First-principles data

Compound; Case; Functional; Remark; Interatomic distance from the attacked Na center to the leaving-group O [Å]; Internuclear distance r between the attacked sodium and the oxygen of the attacking molecule [Å]; Distance between the O of the molecule and the transferred H [Å]; r(leaving O···transferred H) [Å]
vitreous Na2Si2O5; reaction Na-O + H2O → Na-OH + H-O of one molecule with one Na-O bond, at one 2.48 Å bond picked for a low transition state, with the attacked Na bonded to 4 O, and the leaving O to 1 Si and 3 Na at angles of 96°, 120° and 121° to the bond, in the product; r²SCAN+rVV10; "a learned potential made the glass; other bonds change too"; 3.06; 2.30; 2.91; 0.97